Computed values

According to HSE06 on r2SCAN geometries, an O atom (bonded to 1 In, 1 Ga and 1 Zn at 1.89 to 2.12 Å) in amorphous InGaZnO4 (defect-free, melt-quenched sample 1) (remark: such values missed their lab check; a learned potential made the glass) has a C_Q(¹⁷O) of -3.09 MHz.